We ran RPBE//rev-vdW-DF2 on the reaction COOH* → CO* + OH* on Rh(100) (remark: not checked against measurements) and found that its surface reaction energy ΔE, each adsorbate in its own cell is -0.75 eV. When the reaction HfH(cyclo[CCHCHCHCH])(NH)Cl* → Hf(cyclo[CCHCHCHCH])(NH)Cl* + H* on Hf/N-terminated HfN(100) is calculated with harmonic transition-state theory on RPBE//rev-vdW-DF2, the log10 of the forward rate coefficient in s⁻¹ at 200 °C is 8.3, the log10 of the forward rate coefficient in s⁻¹ at 300 °C is 9.0, the log10 of the forward rate coefficient in s⁻¹ at 400 °C is 9.6 and the log10 of the reverse reaction rate per site in s⁻¹ at unit coverages and 300 °C is 9.1. We ran DFT-r2SCAN on an O atom (neighbours Ga at 1.93 Å (which has 4 O), Ga at 1.96 Å (4 O), Ga at 2.00 Å (5 O); 1.98 Å from the defect) at an O vacancy (charge +2; the missing O was bonded to 3 Ga; nearest metals Ga at 1.8 Å, Ga at 2.0 Å, Ga at 2.3 Å, Ga at 2.5 Å and Ga at 3.2 Å) in In-Ga-O in the amorphous phase (In:Ga at. ratio 1:5) (remark: not checked against measurements; a learned potential made the glass; includes a lasting rearrangement of the glass; without the cell's charged background, about 0.2 eV higher per unit of positive charge; with the core hole its sign may differ) and found that its O 1s binding energy shift in the initial-state approximation, relative to the O mean in the pristine film is 0.56 eV and its initial-state O 1s core-level shift (CLS) from the same atom's binding energy in the pristine structure is 0.69 eV. We ran harmonic transition-state theory on rev-vdW-DF2 on the step SiCl₄* → SiCl₃* + Cl* on Si-precovered CsCl-type RuSi(110) (Ru/Si termination, 14.4 Si nm⁻²) (0.97 nm² surface supercell) (remark: this method missed its lab check on clean surfaces' barriers; the surface itself rearranges; DFT didn't follow the whole path) and found that its log10 of the reverse reaction rate per site in s⁻¹ at unit coverages and 300 °C is -1.3. When an O atom (bonded to 1 In and 2 Ga at 1.89 to 2.12 Å) in amorphous In-Ga oxide (In:Ga = 1:1) (defect-free, quenched sample 7) is calculated with HSE06 on r2SCAN geometries (remark: such values missed their lab check; a learned potential made the glass), the ¹⁷O NMR quadrupolar coupling parameter C_Q is 4.96 MHz. When a free-standing 1.17 nm thick (001) film of TaAs [I41md] (8 atomic layers, unlike faces with the top one Ta-terminated, with 8.4 O atoms/nm² adsorbed in an ordered layer on the top face) is calculated with DFT-r2SCAN (remark: this method missed its lab check on elements' work functions), the work function Φ averaged over both faces is 5.21 eV. We ran DFT-r2SCAN on Zr at the coincidence interface of Ru(0001) with Ta-terminated WC-type TaN(0001) (one solute atom per 1.01 nm², matched at 16:13 surface cells, rotated by 13.9°, TaN strained by 2.2% and 2.2%) (remark: this method missed its lab check; an idealized interface, with no sites tried inside the TaN; the host has moments that may be an artifact; the conductor would break within itself first) and found that its effect of solute on work of separation, per solute atom, Rice-Wang (positive = cohesion-enhancing, negative = embrittling), Ru-side fracture surface carrying the solute is -1.24 eV and its segregation-induced change in ideal work of fracture per unit area, solute ending up on the Ru fracture surface is -0.20 J m⁻². When the vapor-phase reaction of Pt(CH₂CHCH₂)₂ with SiH₃N(CH₃)₂ to form Pt(CH₂CHCH₂)(N(CH₃)₂) and SiH₃CH₂CHCH₂ is calculated with PBE0-D3(BJ)//ωB97X-D3(BJ) (remark: not checked against measurements), the enthalpy of the singlet transition state for step 1 of 2 relative to the separated reactants at 298 K is 84.5 kJ mol⁻¹. We ran HSE06 on r2SCAN geometries on an H atom (of a hydroxyl; nearest O at 0.969 and 2.38 Å; its O has In at 2.21 Å (which has 6 O), In at 2.22 Å (5 O), In at 2.55 Å (4 O)) at interstitial H (charge -1; as a hydroxyl; nearest metals In at 2.6 Å, Ga at 2.6 Å, In at 2.6 Å, In at 2.6 Å and Ga at 2.9 Å) in amorphous oxide with a metal composition of In:Ga:Zn = 3:2:1 (remark: such values missed their lab check, which had only other elements; a learned potential made the glass; it may ionize in a larger cell; metals trap two of the electrons, and in HSE06 such forms are almost never as stable as charge +1) and found that its quadrupolar coupling C_Q(²H) is 0.293 MHz and its η_Q is 0.03. We ran ωB97X-D3(BJ) on the ligand-exchange pathway from MoF₅ + SiH₂I₂ to MoF₄I + SiH₂FI in the gas phase and found that its R_Mo–F (reacting bond in reactant 1) is 1.81 Å, its Mayer bond order of the first reactant's reacting molybdenum–fluorine bond is 0.96, its atomic charge of Mo in the first reactant from Hirshfeld population analysis is 1.08 e, its length of the reacting Si–I bond in the second reactant is 2.41 Å, its Mayer bond index for the Si-I bond that reacts in the second reactant is 1.18 and its Hirshfeld partial charge on the Si atom of the second reactant is 0.24 e. When the band of the Hf-O stretch of OH bonded to Hf (mixed with the torsion of OH bonded to Hf; one mode per cell) at the reacting site before the step O-H* + AlMe3 → O-AlMe2* + CH4 on hydroxylated monoclinic HfO2(-111), with 2.3 terminal OH and 2.3 bridging OH per nm² (1.3 nm² cell) is calculated with DFT-PBEsol, the avg. bond length (stretching bonds) is 2.049 Å. When HCO/Ir(111) with 1.2 EtCp nm⁻² preadsorbed (1.61 nm² surface supercell) is calculated with optB88-vdW//rev-vdW-DF2 (remark: the same calculation in rev-vdW-DF2 missed its lab check on clean surfaces; the clean surface's cell may differ in width), the adsorption energy relative to that on the clean surface (positive = destabilized) is 0.07 eV. When the reaction CO2* → CO* + O* on Si-terminated tetragonal MoSi2(112) precovered with 9.7 CO per nm² (1.24 nm² cell) is calculated with harmonic transition-state theory on rev-vdW-DF2 (remark: this method missed its lab check on clean surfaces' barriers; the surface itself rearranges; the layer rearranges into a lower form than its reference; an adsorbed state may be short-lived; the layer has a lower arrangement that the search missed; the layer rearranges into a higher form than its reference, and a lower one may exist; may include a further rebuilding of the surface; the products may have a lower form, or attract; may be too fast, as any rise to the separated fragments isn't counted), the log10 of the reverse reaction rate per site in s⁻¹ at unit coverages and 300 °C is 13.1. When the protonolysis reaction Ga(CH₃)₃ + HN(CH₃)₂ → Ga(N(CH₃)₂)(CH₃)₂ + CH₄ in the gas phase is calculated with r2SCAN-D4//ωB97X-D3(BJ) (remark: the same calculation in ωB97M-V missed its lab check on activation energies), the enthalpy of the singlet transition state relative to the separated reactants at 298 K is 33.8 kJ mol⁻¹. When a free-standing 0.44 nm diameter [0001] nanowire of Pd2Al3 [P-3m1] (5 atoms per repeat, as Al3Pd2) is calculated with PBEsol + non-self-consistent spin-orbit coupling on rescaled r2SCAN geometries, the N(E_F) is 0.302 states/(eV atom). We ran r2SCAN ΔSCF on N on B's site next to Si on B's site in h-BN [P63/mmc] (at the measured lattice, charge +1, atom: Si with 4 N at 1.66 to 1.94 Å, part of the defect) (remark: such values missed their lab check; the frozen core may make Si's shifts 10 to 20% too large) and found that its Si 2p XPS chemical shift vs. Si on the B site (q = +1) is 0.09 eV, its initial-state contribution to the Si 2p core-level shift relative to substitutional Si on the B site in charge state +1 is 0.15 eV and its core-hole screening contribution to the Si 2p binding-energy shift with respect to substitutional Si_B with charge +1 is -0.06 eV. When a Rh_PtV_Se defect pair in a free-standing 1T-PtSe₂ monolayer is calculated with DFT-HSE06 (remark: depends on the cell's size; a hybrid suits the metal reservoir poorly; not checked against measurements), the formation energy when neutral (from fcc Rh, fcc Pt and solid Se) is 1.90 eV. We ran HSE06 on r2SCAN geometries on a Ga atom (bonded to 4 O; 3.67 Å from the defect) at interstitial H (charge +1; as a hydroxyl; nearest metals Ga at 2.4 Å, Ga at 2.7 Å, Ga at 3.1 Å, Ga at 3.3 Å and Ga at 3.3 Å) in Ga₂O₃ (amorphous) (remark: such values missed their lab check; a learned potential made the glass) and found that its ⁷¹Ga C_Q is 13.4 MHz. When outward N migration at ferromagnetic Ni(111) (surface coverage of 4.2 N atoms per nm², 2 per supercell, most weakly adsorbed atom going from its most favorable site no deeper than 2.15 Å to its most favorable surface site, the rest left on the surface) is calculated with RPBE on rescaled rev-vdW-DF2 geometries (remark: not checked against measurements; the saddle leads to a state with another adatom moved), the ZPE-uncorrected overall barrier is 0.50 eV. We ran DFT-r2SCAN on the vacancy–C complex (VAs–CAs) in zinc blende AlAs [F4̄3m] (charge 0, Cs symmetry, local vibrational mode: the 9th highest of 11 found about its light atoms, mostly of atoms other than the defect's C, in a phonon gap) (remark: the defect has a further local mode, which wasn't calculated) and found that its normalized kinetic energy distribution (KED) weight in the mode for a neighboring Al atom 1.96 Å away from the defect's C is 0.24, its fraction of the mode's kinetic energy on an Al atom 2.04 Å from the defect's C (largest fraction among 3 such atoms) is 0.11, its KE(Al)/KE(mode) for Al at 2.04 Å from defect C (2nd highest ratio of 3 such atoms) is 0.10, its mode kinetic energy fraction on Al at 2.04 Å from the defect C atom (3rd highest value among 3 such neighbors) is 0.10, its fraction of the mode's kinetic energy localized on the defect's C atom is 0.10 and its mode KE fraction on one nearby As is 0.06. When rutile-phase TiO₂ doped substitutionally with 1 Nd in place of Ti and interstitially with 1 H per 16 formula units (most stable configuration found, cell and ions fully relaxed, P1 symmetry, ideal rutile axes (a ≤ b)) is calculated with DFT-PBEsol (remark: not checked against measurements; the rutile cell is partly reconstructed; the rutile cell can't hold a distortion that may lower it; undoped rutile TiO2 comes out much too soft; includes local shifts around the defects), the average polar displacement of Ti along a is 0.009 Å, the mean polar off-centring of titanium along the b axis is 0.032 Å and the polar displacement parallel to c averaged over titanium sites is 0.046 Å. We ran DD-r2SCAN on the Te vacancy (VTe) in zinc blende ZnTe (net spin moment: 1 μB for charge +1, 0 μB for charge 0) (remark: one charge is never the lowest (negative U)) and found that its mass-weighted atomic displacement between the relaxed +1 and 0 charge states is 13.82 amu^½ Å and its maximum ionic displacement between the +1 and 0 charge states is 1.35 Å. When an O atom (bonded to 2 In, 1 Ga and 1 Zn; 3.68 Å from the defect) at an O vacancy (charge 0; the missing O was bonded to 1 In and 2 Ga; nearest metals In at 1.6 Å, Ga at 1.8 Å, Ga at 2.1 Å, In at 2.9 Å and In at 3.6 Å) in amorphous oxide with a metal composition of In:Ga:Zn = 2:3:1 is calculated with LAK on r2SCAN geometries (remark: such values missed their lab check; a learned potential made the glass), the ¹⁷O NMR quadrupolar coupling parameter C_Q is 3.20 MHz. We ran r2SCAN+rVV10 on the band of the torsion of OH bonded to Si (mixed with the Si-O stretch of OH bonded to Hf and Si; bend of OH bonded to Hf; one mode per cell) at the reacting site before the step O-HfCl2(OH)* + H2O → O-HfCl(OH)2* + HCl (earlier: HfCl4 binds at O-H and loses Cl as HCl, then H2O replaces the grafted group's Cl with OH, releasing HCl) on α-cristobalite SiO₂(101) with a single-silanol density of 4.9 nm⁻² (1.6 nm² supercell) (remark: not checked against measurements) and found that its infrared intensity per cell for polarization perpendicular to the surface is 4.5 km/mol. We ran HSE06-D3(BJ)//r2SCAN+rVV10 on the etch step (*Si)3CF + H(g) → (*Si)2CHF + *Si• (H• breaking the C-Si back bond, from the C side) on 4H-SiC(000-1), with one F on each top C atom (0.98 nm² cell) (remark: not checked against measurements; on the hexagonally stacked one of this polytype's two terraces) and found that its E_ads of the reactant (negative if bound) is -0.03 eV, its ΔE (separated reactants → product) is 0.12 eV and its energy change on forming the product from the separated reactants at the most favourable site identified is -0.27 eV. When Al substituting for Si at the coincidence interface of C54 TiSi2(001) with N-terminated wurtzite AlN(000-1) (substituting on the most open Si site, one solute atom per 0.79 nm², matched at 4:9 surface cells, rotated by 0.1°, AlN strained by 2.5% and 1.9%, with a the shortest axis and c the longest) is calculated with DFT-r2SCAN (remark: not checked against measurements; an idealized interface, with no sites tried inside the AlN), the solute segregation energy, referenced to a substitutional site in bulk TiSi₂ (negative values favour segregation) is -0.48 eV. When a Hf atom (bonded to 6 O at 2.03 to 2.27 Å; 2.2 Å from the defect's centre; 3.2 Å into the amorphous HfO2 from the SiO2/HfO2 interface nearest the channel's upper face) at an O vacancy (charge +2; 2.9 Å into the amorphous HfO2 from the SiO2/HfO2 interface nearest the channel's upper face) in a stack of (110) silicon with HfO₂ over an interlayer of SiO₂ is calculated with PBEsol ΔSCF on HSE06 geometries (remark: atoms' shifts narrowly missed their lab check; one small model of the interface; atoms move off their sites; the defect has rebonded away from its first site; a final state kept from drawing electrons into an empty level; the frozen core made Hf's shifts 21% too large in test molecules), the ΔE_B(Hf 4f) referenced to the average line position inside the a-HfO₂ layer without the defect is 0.49 eV, the Hf 4f ΔBE (initial-state part, ref. mean BE inside a-HfO₂ without the defect) is 0.55 eV and the Hf 4f final-state shift, referenced to the mean peak position in the interior of the pristine amorphous HfO₂ is -0.06 eV. When gaseous Ni(allyl)(hfac) (name: (allyl)(hexafluoroacetylacetonato)nickel) is calculated with binary-encounter-Bethe (BEB) theory on Hartree-Fock orbitals with an ωB97M-V threshold (remark: not checked against measurements; its ionization threshold is unsure), the Maxwellian electron-impact ionization rate coefficient at T_e = 2 eV is 3.8e-16 m³/s, the Maxwellian electron-impact ionization rate coefficient at T_e = 3 eV is 2.8e-15 m³/s, the Maxwellian electron-impact ionization rate coefficient at T_e = 5 eV is 1.9e-14 m³/s and the Maxwellian electron-impact ionization rate coefficient at T_e = 10 eV is 1.2e-13 m³/s. When a shorted MIM structure with nickel-terminated NiAl(001) plates and a (001)-oriented P4mm PbZr₀.₅Ti₀.₅O₃ insulator (16 cation planes thick, ending in (Zr,Ti)O2 below and PbO above, ordered alloy, CsCl-type NiAl strained to fit the film, abrupt single-domain model, polarized away from the top interface) is calculated with RPBE on r2SCAN+rVV10 geometries (remark: the same calculation in HSE06 missed its lab check; carriers spilled into the film in r2SCAN+rVV10, so barriers and fields reflect a pinned band edge, not the interface), the E_C − E_F at the interface that the polarisation points away from is 1.47 eV, the φ_Bn at the interface where P points from the film into the electrode is -0.19 eV, the hole barrier Φ_h at the interface with negative bound polarization charge is 1.05 eV and the φ_Bp at the interface where P points from the film into the electrode is 2.71 eV. When the recoil ejection of Cl from the surface of non-crystalline InGaZnO₄ with OH, rearranged, then with added HCl at an areal density of 1.7 nm⁻² (Cl recoil perpendicular to and away from the surface, outermost site, 1 Cl–Ga surface bond, cell area 1.16 nm², 0 K) is calculated with r2SCAN molecular dynamics (remark: not checked against measurements; a learned potential made the glass), the estimated final outward KE of ejected Cl following a recoil of 5.369 eV is 0.21 eV and the estimated final outward KE of ejected Cl following a recoil of 6.73 eV is 1.72 eV. We ran HSE06 on r2SCAN geometries on an In atom (bonded to 5 O; 2.68 Å from the defect) at interstitial H (charge +1; as a hydroxyl; nearest metals Zn at 2.4 Å, Zn at 2.5 Å, In at 2.7 Å, In at 2.7 Å and Zn at 3.0 Å) in In-Zn-O in the amorphous phase (In:Zn at. ratio 1:2) (remark: such values missed their lab check, which had only other elements; a learned potential made the glass) and found that its ¹¹⁵In NQCC (C_Q) is 143 MHz. When an O atom (bonded to 3 In and 1 Ga; 2.89 Å from the defect) at an O vacancy with one H 4.4 Å away (charge +1; as H on metal; the missing O was bonded to 1 In and 2 Ga; the metals nearest to the vacant site are Ga at 2.1 Å, Ga at 2.5 Å, In at 2.7 Å, In at 3.1 Å and Ga at 3.2 Å) in In-Ga-O in the amorphous phase (In:Ga at. ratio 2:1) is calculated with DFT-r2SCAN (remark: such values missed their lab check; a learned potential made the glass), the ¹⁷O NMR quadrupolar coupling parameter C_Q is 3.39 MHz and the η_Q is 0.82.